Crystal	Symmetry	Theory	Remark	Mixing energy relative to SnO<sub>2</sub> and ZrO<sub>2</sub> in the P42/mnm structure [meV/atom]
ZrSn3O8	Immm	rigid-ion Morse (force field)	-	2.241
tetragonal ZrSnO<sub>4</sub>	I4<sub>1</sub>md, No. 109	hybrid DFT (HSE06)	doubtful: it includes the strain energy of another functional's geometry	34.10